Calculated properties

PBEsol+SOC run on hexagonal TiBaO3 (P6_3/mmc), substitutional Sb impurity at the Ti site (SbTi) (site 1 of 2), on 1 of 6 sublattice sites (remark: doubtful) finished: total spin magnetic moment of the cell = 0.201 μ_B, highest spin moment of any atom = 0.103 μ_B, maximum on-site orbital magnetic moment (absolute value) = 0.002 μ_B
DFT-r2SCAN run on Cu2SrB2O6 (I4/mcm), substitutional Ba impurity at the Sr site (BaSr), on 1 of 4 sublattice sites (remark: not the ground state) finished: total spin magnetic moment of the cell = 8 μ_B, highest spin moment of any atom = 0.669 μ_B
DFT-PBEsol run on Ga2In3Sc3N8 (Cm), neutral In monovacancy (VIn) (site 2 of 3), 48-atom host supercell (remark: doubtful: the moment doesn't fit the electron count, so bands are partly filled on this k-mesh) finished: total spin magnetic moment of the cell = 1.12 μ_B, highest spin moment of any atom = 0.188 μ_B
DFT-PBEsol run on Mo6CeS8 (R-3), substitutional Nb impurity at the Mo site (NbMo), on 1 of 12 sublattice sites (remark: doubtful: the moment doesn't fit the electron count, so bands are partly filled on this k-mesh) finished: total spin magnetic moment of the cell = 0.850 μ_B, highest spin moment of any atom = 0.376 μ_B
DFT-PBEsol run on Zr2La2O7 pyrochlore, substitutional Eu impurity at the La site (EuLa), on 1 of 8 sublattice sites finished: total spin magnetic moment of the cell = 6 μ_B, highest spin moment of any atom = 6.061 μ_B
DFT (LDA) run on InNH5OF4 (P-1), neutral H monovacancy (VH) (site 2 of 5), 24-atom host supercell finished: total spin magnetic moment of the cell = 1 μ_B, highest spin moment of any atom = 0.723 μ_B
BEEF-vdW run on InAuRa2O4 (P4/mmm), substitutional Mg impurity at the Au site (MgAu), on 1 of 4 sublattice sites finished: total spin magnetic moment of the cell = 0.927 μ_B, highest spin moment of any atom = 0.044 μ_B
optB88-vdW run on CuBC4N4 (P-43m), substitutional Se impurity at the Cu site (SeCu), on 1 of 4 sublattice sites finished: total spin magnetic moment of the cell = 1 μ_B, highest spin moment of any atom = 0.463 μ_B